First-principles data

Co2Pd in P-6m2 by PW91 -> density of states within about 0.2 eV of the Fermi level 0.964 states/eV per atom, spin polarisation near the Fermi level -69.75 %, largest spin moment on one atom 1.930 μB